Simulation summary

| compound | system | theory | remark | equilibrium charge state for EF = E_VBM of a-InGaZn4O7 [e] | equilibrium defect charge in the n-type limit, EF = EC of amorphous InGaZn4O7 [e] |
|---|---|---|---|---|---|
| N_O defect near the interface between amorphous HfO2 and the amorphous InGaZn4O7 beneath it | depth in a-InGaZn4O7 = 2.7 Å, relative to interface 1 | TASK | one site in one model; shallow levels aren't counted; includes a wider rearrangement of the stack | 3 | -1 |
| O vacancy near the amorphous Al2O3/amorphous InGaZn4O7 interface | 3.7 Å from interface 1 in a-InGaZn4O7, coordinated by 1 In and 3 Zn | HSE06 | one site in one model; shallow levels aren't counted; a lower structure may be missing | 2 | 0.00 |